At the r2SCAN meta-GGA level, Cs4SiBr3 [I-43m] shows a density of 3.52 g/cc, an energy relative to competing phases of 36 meV/atom and a cohesive energy of the solid of 2.95 eV/atom. At the r2SCAN meta-GGA level, Cs3AgI2 [Cmcm] shows a density of 3.81 g/cc, an energy relative to competing phases of 39 meV/atom, a cohesive energy of the solid of 2.39 eV/atom and a density of states at the Fermi energy of 0.07 per eV per atom. At the r2SCAN meta-GGA level, CaNb6Ga [Pm-3] shows a density of 7.46 g/cc, an energy relative to competing phases of 448 meV/atom, a cohesive energy of the solid of 5.14 eV/atom and a density of states at the Fermi energy of 1.30 per eV per atom. At the r²SCAN+U level, BaCuFeO3 [Pc] shows a density of 5.22 g/cc and an energy relative to competing phases of 72 meV/atom. According to r²SCAN+rVV10, Ag4CoS3 [P2_1/c] has a density of 6.81 g/cc, an energy relative to competing phases of 44 meV/atom, a cohesive energy of the solid of 3.56 eV/atom and a density of states at the Fermi energy of 0.12 per eV per atom. According to r2SCAN meta-GGA, Sc5MgSi [P-1] has a density of 2.90 g/cc, an energy relative to competing phases of 75 meV/atom, a cohesive energy of the solid of 4.03 eV/atom and a density of states at the Fermi energy of 0.80 per eV per atom. According to r2SCAN meta-GGA, LiTaNb2N4 [Pnn2] has a density of 8.81 g/cc, an energy relative to competing phases of -37 meV/atom, a cohesive energy of the solid of 6.58 eV/atom and a density of states at the Fermi energy of 0.01 per eV per atom. At the r2SCAN meta-GGA level, ScNi4Si3 [Cm] shows a density of 6.05 g/cc, an energy relative to competing phases of 51 meV/atom, a cohesive energy of the solid of 5.24 eV/atom and a density of states at the Fermi energy of 0.41 per eV per atom. According to r2SCAN meta-GGA, CaW4As4 [Cmmm] (no spin) has a density of 10.37 g/cc, a cohesive energy of the solid of 5.11 eV/atom and a density of states at the Fermi energy of 0.722 per eV per atom. According to r2SCAN meta-GGA, SmPd2Al2 [P4/nmm] has a density of 7.37 g/cc, an energy relative to competing phases of 11 meV/atom and a density of states at the Fermi energy of 0.62 per eV per atom. At the r2SCAN meta-GGA level, BaHf5Sn3 [Immm] shows a density of 10.16 g/cc, an energy relative to competing phases of 109 meV/atom, a cohesive energy of the solid of 5.19 eV/atom and a density of states at the Fermi energy of 0.78 per eV per atom. According to rev-vdW-DF2, HgTe (mercury telluride) [Pnma] has a density of 8.52 g/cc and an energy relative to competing phases of 71 meV/atom. Experiment gives HgTe (sphalerite, F-43m) a density of 8.0855 g/cm³ (298 K, X-ray density). At the r2SCAN meta-GGA level, WMoMn2 [Fm-3m] shows a density of 11.55 g/cc, an energy relative to competing phases of 259 meV/atom, a cohesive energy of the solid of 4.76 eV/atom and a density of states at the Fermi energy of 0.99 per eV per atom. At the r2SCAN meta-GGA level, GaGe3N5 [C2/m] shows a density of 5.10 g/cc, an energy relative to competing phases of 68 meV/atom and a cohesive energy of the solid of 4.47 eV/atom. At the r²SCAN+U level, CrRh3O6 [P2/c] shows a density of 7.46 g/cc and an energy relative to competing phases of 10 meV/atom. At the r2SCAN meta-GGA level, cubic barium zirconate [Pm-3m] shows a density of 6.18 g/cc, an energy relative to competing phases of -52 meV/atom and a cohesive energy of the solid of 6.85 eV/atom. In experiments on it, the density is 6.23 g/cm³ (cubic perovskite, theoretical density). At the r²SCAN+rVV10 level, K5NaHg3PbSn2 [Ama2] shows a density of 4.95 g/cc, an energy relative to competing phases of 25 meV/atom, a cohesive energy of the solid of 1.78 eV/atom and a density of states at the Fermi energy of 0.02 per eV per atom. According to r²SCAN+U, GaF3 (gallium fluoride) [P6_322] has a density of 4.85 g/cc. Experimentally, GaF3 (R-3c) has a density of 4.475 g/cm³. According to r2SCAN meta-GGA, Ni5B3 [P4/ncc] has a density of 7.38 g/cc, an energy relative to competing phases of 360 meV/atom, a cohesive energy of the solid of 5.16 eV/atom and a density of states at the Fermi energy of 0.66 per eV per atom. At the r2SCAN meta-GGA level, Bi2O3 [Fdd2] shows a density of 8.22 g/cc and a cohesive energy of the solid of 3.82 eV/atom. When Bi2O3 (P21/c) is measured, the cohesive energy is 1735.6 kJ/mol (298.15 K, enthalpy of atomisation at 298 K). When Bi2O3 (α, P21/c) is measured, the density is 9.2 g/cm³ (directly measured density). According to r²SCAN+rVV10, MgC [P4/mmm] has a density of 2.13 g/cc, an energy relative to competing phases of 163 meV/atom and a cohesive energy of the solid of 4.60 eV/atom. According to r2SCAN meta-GGA, BaSnMoO6 [P-1] has a density of 5.52 g/cc, an energy relative to competing phases of 65 meV/atom and a cohesive energy of the solid of 5.51 eV/atom. According to r²SCAN+rVV10, tetragonal tin monoxide has a density of 6.52 g/cc, a cohesive energy of the solid of 4.58 eV/atom and a density of states at the Fermi energy of 0.019 per eV per atom. As measured, SnO (P4/nmm) has a density of 6.446 g/cm³ (tetragonal, 273 K) and a cohesive energy of 837.1 kJ/mol (atomisation enthalpy at 298 K). According to r²SCAN+rVV10, ZnNb2Se4 [Pnnm] (no spin) has a density of 6.82 g/cc and a cohesive energy of the solid of 4.63 eV/atom. At the r2SCAN meta-GGA level, Sc2HfO5 [P-1] (no spin) shows a density of 6.04 g/cc and a cohesive energy of the solid of 7.28 eV/atom. At the r2SCAN meta-GGA level, MgFeAl2 [Cmcm] shows a density of 3.45 g/cc, an energy relative to competing phases of 181 meV/atom, a cohesive energy of the solid of 3.40 eV/atom and a density of states at the Fermi energy of 0.43 per eV per atom. According to r²SCAN+rVV10, Li2MnSn2Ta4S9 [R3m] has a density of 6.66 g/cc, an energy relative to competing phases of 39 meV/atom, a cohesive energy of the solid of 5.33 eV/atom and a density of states at the Fermi energy of 0.18 per eV per atom. According to r2SCAN meta-GGA, AgZrO3 [P2_1/c] has a density of 6.60 g/cc, an energy relative to competing phases of 37 meV/atom, a cohesive energy of the solid of 5.69 eV/atom and a density of states at the Fermi energy of 0.08 per eV per atom. According to r2SCAN meta-GGA, InTiN2 [R3m] has a density of 5.83 g/cc, an energy relative to competing phases of 85 meV/atom, a cohesive energy of the solid of 5.12 eV/atom and a density of states at the Fermi energy of 0.19 per eV per atom. At the r2SCAN meta-GGA level, Fe2Ni [I4/mmm] shows a density of 8.24 g/cc, an energy relative to competing phases of 26 meV/atom, a cohesive energy of the solid of 4.71 eV/atom and a density of states at the Fermi energy of 0.66 per eV per atom. At the r2SCAN meta-GGA level, Sr3Al5P [Amm2] shows a density of 3.07 g/cc, an energy relative to competing phases of 43 meV/atom, a cohesive energy of the solid of 3.47 eV/atom and a density of states at the Fermi energy of 0.25 per eV per atom. According to r²SCAN+U, CoGaO3 [R-3] (no spin) has a density of 6.45 g/cc.